First-principles data

r²SCAN on HSE06 geometries predicts that the niobium–nitrogen complex (Nb_{Hf}–N_{i}) in m-HfO2 (charge +1, spin 1/2, about C1 symmetry, nucleus: O with 3 Hf at 2.05 to 2.08 Å and 1 O at 2.36 Å, 3.17 Å from the atom with the most spin) (remark: this charge is never the stable one; in a test radical the isotropic part was over 25% off the all-electron value) has an isotropic ¹⁷O hyperfine constant A_iso of -12.2 MHz and a ¹⁷O anisotropic HFCC A_aniso (A∥ = A_iso + 2A_aniso) of -7.03 MHz.